Simulation summary

Task: estimate the ωB97M-V//ωB97X-D3(BJ) result for the gas-phase dissociative electron attachment e⁻ + GeCl2(py) → GeCl(py)⁻ + Cl (py: pyridine) (remark: not checked against measurements; spin-contaminated).
Answer: thermodynamic energy threshold E<sub>thr</sub> at 0 K 3.22 eV

Task: estimate the RPBE//r2SCAN+rVV10 result for the etch step *Al + *F → AlF(g) (the Al is an adatom, and takes F from the terrace) on Al(111) with 0.9×10¹⁴ cm⁻² F adsorbed on the terrace (cell area 1.10 nm²) (remark: not checked against measurements).
Answer: energy of reaction with the products at infinite separation 0.43 eV, surface reaction energy before product desorption -0.12 eV, energy of the desorbed gaseous product relative to its adsorbed state 0.55 eV, E(adsorbed product, lowest form found) − E(reactant state) -0.60 eV and desorption energy of the gaseous product from its lowest adsorbed form found 1.03 eV

Task: estimate the rev-vdW-DF2//r2SCAN+rVV10 result for the reaction SiH2Cl2(g) → SiHCl2* + H* (dissociative adsorption) at the two atoms of one dimer (bare Si and bare Si) on clean (2×1)-reconstructed Si<sub>0.25</sub>Ge<sub>0.75</sub>(001) under −3.0% epitaxial strain, matched to Si (surface supercell of 2.36 nm²) (remark: not checked against measurements; one random arrangement of the alloy).
Answer: E<sub>ads</sub> of the unreacted molecule (negative = bound) -0.33 eV and reaction energy with the separated reactants as the zero of energy, to the product -2.05 eV

Q: What does r2SCAN+rVV10 give for a supported Ni_3 cluster on a single layer of MoSe<sub>2</sub> (most stable isomer lying flat on the surface)?
A: The minimum Ni-Ni interatomic distance in the cluster is 3.22 Å, the nearest-neighbour distance to surface Se is 2.19 Å, the sum of the Bader charges of the cluster atoms is 0.67 e, the Hirshfeld-partitioned net spin moment on the supported cluster is 0.0 μB and the E<sub>adh</sub>, frozen free-cluster reference (positive = bound) is 6.57 eV.

Task: estimate the PBE0-D3(BJ)//ωB97X-D3(BJ) result for the gas-phase dissociative electron attachment e⁻ + WF6(SMe2) → WF5(SMe2) + F⁻ (remark: not checked against measurements).
Answer: thermodynamic energy threshold E<sub>thr</sub> at 0 K 0.61 eV

Task: estimate the r2SCAN meta-GGA result for an O atom (bonded to 1 Ga and 3 Zn; 3.29 Å from the defect) at an O vacancy holding two H (charge +2; as one H on metal and a hydroxyl; the missing O was bonded to 3 In; nearest metals In at 2.1 Å, In at 2.5 Å, Zn at 2.8 Å, In at 2.9 Å and Zn at 3.4 Å) in a-In–Ga–Zn–O with cation ratio In:Ga:Zn = 4:2:3 (remark: not checked against measurements; a learned potential made the glass; without the cell's charged background, about 0.2 eV higher per unit of positive charge; with the core hole its sign may differ).
Answer: initial-state O 1s binding energy relative to the average for oxygen in the defect-free film 0.13 eV and initial-state chemical shift of the O 1s XPS binding energy from the same atom's defect-free value 0.13 eV

Q: What does r2SCAN+rVV10 give for the reaction GaCl(g) → GaCl* (adsorption of a growth species) on clean Si(001)-2×1 terminated by a monolayer of As (surface supercell of 2.36 nm²) (remark: not checked against measurements)?
A: The adsorption energy E<sub>ad</sub> (more negative means stronger binding) is -0.73 eV.

Task: estimate the r2SCAN-D4//PBE0-D3(BJ) result for the gas-phase reaction GaCl(NMe2)2 → Ga(NMe2)2 + Cl (remark: not checked against measurements).
Answer: bond-breaking enthalpy at 298 K 430.6 kJ mol⁻¹

Q: What does r2SCAN+rVV10 give for B-doped wurtzite AlN with B on 8.33% of cation sites ((0001) film, -2% biaxial strain, one Al<sub>44</sub>B<sub>4</sub>N<sub>48</sub> SQS, single-domain) (remark: this method missed its lab check)?
A: The effective d<sub>33</sub> of a film clamped by its substrate, along the film normal is 2.08 pm/V.

Q: What does ωB97M-V/SMD//B3LYP-D4 give for the aqueous cleavage of the B-O bond of [B(OH)3-OH]⁻ by H2O2 (keeping its O-O bond) (3 further explicit waters, etchant at 1 mol/L, dissociative path) (remark: this method missed its lab check; the change with temperature is unreliable)?
A: The ΔG‡(80 °C, largest rise from reactants or any earlier minimum) is 58.7 kJ mol⁻¹ and the log10 of the Eyring rate constant per bond (s⁻¹) at 80 °C and 1 M etchant is 4.2.

Q: What does LAK on r2SCAN geometries give for a Zn atom (bonded to 4 O; 3.35 Å from the defect) at interstitial H (charge -1; as a hydroxyl; nearest metals Ga at 2.4 Å, In at 2.4 Å, In at 2.7 Å, Ga at 2.9 Å and In at 2.9 Å) in a-In–Ga–Zn–O with cation ratio In:Ga:Zn = 5:1:3 (remark: such values missed their lab check; a learned potential made the glass; the structure isn't a minimum in HSE06; metals trap two of the electrons, and in HSE06 such forms are almost never as stable as charge +1; includes a lasting rearrangement of the glass)?
A: The ⁶⁷Zn NQCC (C_Q) is 13.0 MHz.

Q: What does r2SCAN meta-GGA give for an additional Cl atom in a-TaN (average over simulation cells) (remark: not checked against measurements; an unconverged hop may be higher; a most stable site has a host atom moved to another place, and a lower one may have been missed; the glass itself settled at a site, which makes this unsure; the glass itself settled at a saddle, which makes this unsure; leaves out a cell with no converged saddle; a learned potential made the glass)?
A: The zero-point correction to the activation energy of diffusion is 0.00 eV.

Q: What does scalar-relativistic MP2 give for an isolated pair of neutral N and Ir atoms (lowest electronic state found, head-on collision, by centre-of-mass energy) (remark: not checked against measurements)?
A: The closest-approach distance at 300 eV is 0.665 Å, the closest-approach distance at 1000 eV is 0.4664 Å and the closest-approach distance at 3000 eV is 0.3146 Å.

Q: What does DD-r2SCAN give for Ti<sub>Ge</sub> in rutile GeO<sub>2</sub> (spin magnetic moments of 0 and 1 μB in charge states 0 and -1, respectively) (remark: such values missed their lab check)?
A: The vertical emission energy for radiative electron capture at charge state 0 is 0.10 eV, the vertical electron photoionization energy of the defect in charge state -1 is 1.92 eV, the vertical emission energy for radiative capture of a hole by the defect in charge state -1 is 3.08 eV and the vertical photoionisation energy for hole release from charge state 0 is 4.90 eV.

Q: What does binary-encounter-Bethe (BEB) theory on Hartree-Fock orbitals with an ωB97M-V threshold give for gaseous LaCl2(NMe2) (name: dichloro(dimethylamido)lanthanum) (remark: not checked against measurements; Hartree-Fock's electronic state may differ from DFT's)?
A: The total electron-impact ionization cross section Q<sub>ion</sub>(10 eV) is 0.296 Å², the total electron-impact ionization cross section Q<sub>ion</sub>(12 eV) is 0.808 Å², the total electron-impact ionization cross section Q<sub>ion</sub>(15 eV) is 3.30 Å², the total electron-impact ionization cross section Q<sub>ion</sub>(20 eV) is 7.63 Å², the total electron-impact ionization cross section Q<sub>ion</sub>(30 eV) is 13.3 Å² and the total electron-impact ionization cross section Q<sub>ion</sub>(50 eV) is 18.2 Å².

Task: estimate the PBE0-D3(BJ) result for gaseous In(NHtBu)3.
Answer: permanent dipole moment 0.40 D, highest occupied molecular orbital (HOMO) energy -6.02 eV, calculated E<sub>gap</sub> (HOMO-LUMO) 5.40 eV, ZPVE 1083.5 kJ mol⁻¹, standard molar entropy at 298 K 660 J/(mol K) and harmonic frequency of the mode with the highest IR intensity 1257 cm-1

Task: estimate the optB86b-vdW on r2SCAN geometries result for vacancy-mediated Ni diffusion in TiSi<sub>2</sub> (space group Fddd) (on the Si sublattice, in a pair with one Si vacancy, cell setting with a < b < c) (remark: the same calculation in r2SCAN missed its lab check).
Answer: diffusion activation energy at constant vacancy concentration 0.36 eV

Task: estimate the r2SCAN on r2SCAN+rVV10 geometries result for one Ne atom in PSG with a 1:8 P:Si atomic ratio (modeled as Si<sub>32</sub>P<sub>4</sub>O<sub>74</sub>) (remark: not checked against measurements; the glass is a bond-switching model; in some cells the top is approximate, as no saddle converged).
Answer: median permeation activation energy E<sub>P</sub> (5 cells, maximum along the most favorable pathway through the glass, measured from the free gas) 0.38 eV and energy barrier for diffusion along the easiest path through the glass (highest point minus lowest-energy site, median of 5 supercells) 0.44 eV

Task: estimate the r2SCAN+rVV10 result for polar o-ZrO<sub>2</sub> with 6.25% of the cations replaced by Ti ((111) film with ε<sub>xx</sub> = ε<sub>yy</sub> = -3% in the film plane, one Zr<sub>30</sub>Ti<sub>2</sub>O<sub>64</sub> SQS supercell, all polar units switched together via the tetragonal phase).
Answer: mean anion displacement between the two polarization states, relative to the cations 0.605 Å and effective anion charge averaged over the switching path -1.98 e

Task: estimate the rev-vdW-DF2 result for the reaction Al(CH3CH(CH2)CH3)3* + TiCpCl3* → Al(CH3CH(CH2)CH3)3Cl* + TiCpCl2* on Al-terminated γ-TiAl(110) (remark: this method missed its lab check; the program warned about an electronic state; a lower minimum lies just before the saddle; only an estimate, as no saddle converged).
Answer: E<sub>TS</sub> − E<sub>IS</sub>, with the reactants adsorbed separately as the initial state 0.31 eV

Q: What does LDA on r2SCAN geometries give for slip by 1/3[2-1-10] on (0001) in SiC (space group P63mc) (4H polytype, in the shuffle set, with 10×10²⁰ free electrons per cm³) (remark: not checked against measurements)?
A: The unstable stacking energy, atoms relaxed only perpendicular to the fault plane is 3642 mJ/m².

Q: What does RPBE//rev-vdW-DF2 give for CH<sub>2</sub>CHCH<sub>2</sub>(ads) → CH<sub>2</sub>CCH<sub>2</sub>(ads) + H(ads) on the Mo(111) surface (remark: not checked against measurements)?
A: The ΔE<sub>r</sub> (each adsorbed species calculated separately) is -0.01 eV.

Q: What does r2SCAN+rVV10 give for CO adsorbed on an amorphous Al<sub>2</sub>O<sub>3</sub> surface carrying 7.2 F per nm² (associative (non-dissociative) adsorption at 0.90 nm⁻²) (remark: not checked against measurements; one small patch, and a learned potential made the glass; the surface is metastable, as it has a lower form)?
A: The energy of adsorption, negative when adsorption is favorable is -0.62 eV.

Task: estimate the r2SCAN with HSE06 band edges result for Cl<sub>N</sub> in wurtzite GaN (space group P6<sub>3</sub>mc) (remark: a further charge may be stable).
Answer: most positive thermodynamically stable charge state 2 e and lowest stable charge state 0.00 e